Calculated properties

formula & space group & theory & CIE L* & CIELAB a* & CIELAB b* & CIELAB chroma C* \\
\hline
In1 Rh1 Ti1 & P4/mmm & r2SCAN meta-GGA & 75 & 1 & -1 & 2 \\
Al1 S6 Ta3 & P6₃/mcm & r2SCAN meta-GGA & 68 & 0.00 & -2 & 2 \\
Nb2Pd8As & Immm & r2SCAN meta-GGA & 81 & 0.00 & 2 & 2 \\
Co2 In1 Mn1 & P4/mmm & r2SCAN meta-GGA & 74 & 2 & -3 & 3 \\
Pt2 Y1 Zn2 & P2₁/m & r2SCAN meta-GGA & 76 & 3 & 4 & 5 \\
Ba1 Ca2 Cu1 & Cmcm & r2SCAN meta-GGA & 84 & -4 & 9 & 10 \\
Pd3Pt2Cu6 & R-3m & r2SCAN meta-GGA & 84 & 1 & 5 & 5 \\
Au1 Pd6 Sb1 & P4/mmm & r2SCAN meta-GGA & 81 & 3 & 1 & 3 \\